Simulation summary

Crystal & Symmetry & System & Theory & Remark & Result \\
\hline
Hf$_4$CN$_3$ (010) & C2/m, no. 12 & film thickness 4.8 Å & GGA-PBE & - & average DOS within approximately ±0.2 eV of the Fermi level 0.540 states/eV per atom \\
MoTiN (11-20) & P3m1, no. 156 & film thickness 4.5 Å & GGA-PBEsol & - & average DOS within approximately ±0.2 eV of the Fermi level 0.668 states/eV per atom \\
Al & - & (111) slab, slab thickness of about 12 Å & LDA & - & average DOS within approximately ±0.2 eV of the Fermi level 0.488 states/eV per atom \\
CoRuSi$_2$ & P4/mmm, no. 123 & - & GGA-PBEsol & - & average DOS within approximately ±0.2 eV of the Fermi level 0.441 states/eV per atom; mean Fermi speed 4.048 10⁵ m/s \\
hcp Fe (11-20) & - & film thickness 6.1 Å & GGA-PBEsol & doubtful & average DOS within approximately ±0.2 eV of the Fermi level 2.177 states/eV per atom \\
PtCoW$_2$P$_2$ (100) & Pmn2$_1$, no. 31 & film thickness 7.9 Å & GGA-PBEsol & - & average DOS within approximately ±0.2 eV of the Fermi level 0.787 states/eV per atom \\
Cu & Fm-3m & (001) surface, 3.6 Å film & LDA & - & average DOS within approximately ±0.2 eV of the Fermi level 0.342 states/eV per atom \\
TiGeSi (001) & C2/c, no. 15 & film thickness 10.8 Å & GGA-PBEsol & - & average DOS within approximately ±0.2 eV of the Fermi level 0.638 states/eV per atom \\